DFT results

| compound | space group | method | magnetization M [Bohr magnetons per atom] |
|---|---|---|---|
| Sc2V4O9 | P2/c, monoclinic | r2SCAN+U | 0.00 |
| K2PaSe3 | C2/m, monoclinic | r2SCAN+rVV10 | 0.00 |